Th4N4BrCl3 in I4mm / DFT (r2SCAN) / electron band mass 0.71 m0